Simulation summary

Compound & System & Method & Remark & Br-Al distance in the product between the atoms that were meant to bond [Å] \\
\hline
α-AlF3(01-12) at its fivefold-coordinated site & ligand transfer F* + BBr3 → Br* + BFBr2, which hands Br to a top Al atom (originally bonded to 5 F), periodic surface cell, 1.92 nm² in area & r2SCAN+rVV10 & the ligand ends on another atom & 4.07 \\